When Sc4PdCu3 in P4/mmm is calculated with r2SCAN, the imaginary part of the interband dielectric function at 0.5 eV is 45, the imaginary part of the interband dielectric function at 0.75 eV is 32, the imaginary part of the interband dielectric function at 1 eV is 16, the imaginary part of the interband dielectric function at 1.25 eV is 8.1, the imaginary part of the interband dielectric function at 1.5 eV is 5.9 and the imaginary part of the interband dielectric function at 2 eV is 6.3.
We ran r²SCAN+rVV10 on InPd$_2$Te$_3$ in P$\bar{3}$m1, trigonal and found that its imaginary part of the interband dielectric function at 0.5 eV is 60, its imaginary part of the interband dielectric function at 0.75 eV is 57, its imaginary part of the interband dielectric function at 1 eV is 49, its imaginary part of the interband dielectric function at 1.25 eV is 41, its imaginary part of the interband dielectric function at 1.5 eV is 34 and its imaginary part of the interband dielectric function at 2 eV is 24.
When AlNi$_3$B in P6$_3$/mmc, hexagonal is calculated with r2SCAN, the imaginary part of the interband dielectric function at 0.5 eV is 51, the imaginary part of the interband dielectric function at 0.75 eV is 38, the imaginary part of the interband dielectric function at 1 eV is 39, the imaginary part of the interband dielectric function at 1.25 eV is 29, the imaginary part of the interband dielectric function at 1.5 eV is 16 and the imaginary part of the interband dielectric function at 2 eV is 7.8.
When Au$_2$MgCa$_2$ in P4/mbm, tetragonal is calculated with r2SCAN, the imaginary part of the interband dielectric function at 3 eV is 3.1 and the imaginary part of the interband dielectric function at 5 eV is 4.5.
When Sn$_3$Ti$_2$Hf$_3$ in P6$_3$/mcm, hexagonal is calculated with r2SCAN, the imaginary part of the interband dielectric function at 0.5 eV is 45, the imaginary part of the interband dielectric function at 0.75 eV is 32, the imaginary part of the interband dielectric function at 1 eV is 21, the imaginary part of the interband dielectric function at 1.25 eV is 22, the imaginary part of the interband dielectric function at 1.5 eV is 21 and the imaginary part of the interband dielectric function at 2 eV is 26.
We ran r2SCAN on In$_3$YCa$_2$ in P4/mmm, tetragonal and found that its imaginary part of the interband dielectric function at 0.5 eV is 57, its imaginary part of the interband dielectric function at 0.75 eV is 38, its imaginary part of the interband dielectric function at 1 eV is 22, its imaginary part of the interband dielectric function at 1.25 eV is 20, its imaginary part of the interband dielectric function at 1.5 eV is 20 and its imaginary part of the interband dielectric function at 2 eV is 23.
We ran r2SCAN on InAg$_5$ in Cmmm, orthorhombic and found that its imaginary part of the interband dielectric function at 3 eV is 4.4 and its imaginary part of the interband dielectric function at 5 eV is 3.3.
When IrPt2Zn8 in Immm is calculated with r2SCAN, the imaginary part of the interband dielectric function at 0.5 eV is 57, the imaginary part of the interband dielectric function at 0.75 eV is 38, the imaginary part of the interband dielectric function at 1 eV is 23, the imaginary part of the interband dielectric function at 1.25 eV is 19, the imaginary part of the interband dielectric function at 1.5 eV is 19 and the imaginary part of the interband dielectric function at 2 eV is 17.
We ran r2SCAN on BiHf$_2$As in P6$_3$/mmc, hexagonal and found that its imaginary part of the interband dielectric function at 0.5 eV is 57, its imaginary part of the interband dielectric function at 0.75 eV is 42, its imaginary part of the interband dielectric function at 1 eV is 33, its imaginary part of the interband dielectric function at 1.25 eV is 28, its imaginary part of the interband dielectric function at 1.5 eV is 21 and its imaginary part of the interband dielectric function at 2 eV is 14.
We ran r2SCAN on ZnPd$_8$Ti$_2$ in C2/m, monoclinic and found that its imaginary part of the interband dielectric function at 0.5 eV is 85, its imaginary part of the interband dielectric function at 0.75 eV is 56, its imaginary part of the interband dielectric function at 1 eV is 42, its imaginary part of the interband dielectric function at 1.25 eV is 36, its imaginary part of the interband dielectric function at 1.5 eV is 32 and its imaginary part of the interband dielectric function at 2 eV is 28.
When Ir$_3$Rh$_2$Mo$_3$ in Immm, orthorhombic is calculated with r2SCAN, the imaginary part of the interband dielectric function at 0.5 eV is 105, the imaginary part of the interband dielectric function at 0.75 eV is 78, the imaginary part of the interband dielectric function at 1 eV is 65, the imaginary part of the interband dielectric function at 1.25 eV is 61, the imaginary part of the interband dielectric function at 1.5 eV is 61 and the imaginary part of the interband dielectric function at 2 eV is 48.
When Zn$_7$La$_6$ in R$\bar{3}$m, rhombohedral is calculated with r2SCAN, the imaginary part of the interband dielectric function at 3 eV is 9.7 and the imaginary part of the interband dielectric function at 5 eV is 6.0.
When Zr$_6$MgSb$_2$ in P$\bar{6}$2m, hexagonal is calculated with r2SCAN, the imaginary part of the interband dielectric function at 0.5 eV is 32, the imaginary part of the interband dielectric function at 0.75 eV is 26, the imaginary part of the interband dielectric function at 1 eV is 33, the imaginary part of the interband dielectric function at 1.25 eV is 32, the imaginary part of the interband dielectric function at 1.5 eV is 29 and the imaginary part of the interband dielectric function at 2 eV is 19.
When SnHf$_2$ in Pnma, orthorhombic is calculated with r2SCAN, the imaginary part of the interband dielectric function at 3 eV is 15 and the imaginary part of the interband dielectric function at 5 eV is 9.4.
When ZrAs2Se in P4mm is calculated with r²SCAN+rVV10, the imaginary part of the interband dielectric function at 0.5 eV is 151, the imaginary part of the interband dielectric function at 0.75 eV is 27, the imaginary part of the interband dielectric function at 1 eV is 12, the imaginary part of the interband dielectric function at 1.25 eV is 8.5, the imaginary part of the interband dielectric function at 1.5 eV is 11 and the imaginary part of the interband dielectric function at 2 eV is 12.
When TiHfB$_3$ in Cmcm, orthorhombic is calculated with r2SCAN, the imaginary part of the interband dielectric function at 0.5 eV is 25, the imaginary part of the interband dielectric function at 0.75 eV is 28, the imaginary part of the interband dielectric function at 1 eV is 26, the imaginary part of the interband dielectric function at 1.25 eV is 20, the imaginary part of the interband dielectric function at 1.5 eV is 19 and the imaginary part of the interband dielectric function at 2 eV is 18.
When Zn$_4$Rh$_5$V in P4/mmm, tetragonal is calculated with r2SCAN, the imaginary part of the interband dielectric function at 0.5 eV is 72, the imaginary part of the interband dielectric function at 0.75 eV is 51, the imaginary part of the interband dielectric function at 1 eV is 32, the imaginary part of the interband dielectric function at 1.25 eV is 23, the imaginary part of the interband dielectric function at 1.5 eV is 23 and the imaginary part of the interband dielectric function at 2 eV is 20.
We ran r2SCAN on Pd$_3$S in I$\bar{4}$, tetragonal and found that its imaginary part of the interband dielectric function at 0.5 eV is 75, its imaginary part of the interband dielectric function at 0.75 eV is 63, its imaginary part of the interband dielectric function at 1 eV is 46, its imaginary part of the interband dielectric function at 1.25 eV is 34, its imaginary part of the interband dielectric function at 1.5 eV is 26 and its imaginary part of the interband dielectric function at 2 eV is 18.
We ran r2SCAN on Mo$_6$InS$_8$ Chevrel phase and found that its imaginary part of the interband dielectric function at 3 eV is 14 and its imaginary part of the interband dielectric function at 5 eV is 10.
We ran r2SCAN on Ni$_5$Mn in Cmmm, orthorhombic and found that its imaginary part of the interband dielectric function at 3 eV is 15 and its imaginary part of the interband dielectric function at 5 eV is 5.9.
When Ba2Au3Zn4In in P-4m2 is calculated with r2SCAN, the imaginary part of the interband dielectric function at 3 eV is 7.1 and the imaginary part of the interband dielectric function at 5 eV is 6.1.
We ran r2SCAN on Y2AuGa3 in Fmmm and found that its imaginary part of the interband dielectric function at 0.5 eV is 67, its imaginary part of the interband dielectric function at 0.75 eV is 29, its imaginary part of the interband dielectric function at 1 eV is 16, its imaginary part of the interband dielectric function at 1.25 eV is 15, its imaginary part of the interband dielectric function at 1.5 eV is 22 and its imaginary part of the interband dielectric function at 2 eV is 16.
When BaAu2Al2 in C2/c is calculated with r2SCAN, the imaginary part of the interband dielectric function at 0.5 eV is 57, the imaginary part of the interband dielectric function at 0.75 eV is 43, the imaginary part of the interband dielectric function at 1 eV is 30, the imaginary part of the interband dielectric function at 1.25 eV is 25, the imaginary part of the interband dielectric function at 1.5 eV is 20 and the imaginary part of the interband dielectric function at 2 eV is 15.
When Pd$_3$Ge in I4/mcm, tetragonal is calculated with r2SCAN, the imaginary part of the interband dielectric function at 3 eV is 14 and the imaginary part of the interband dielectric function at 5 eV is 6.4.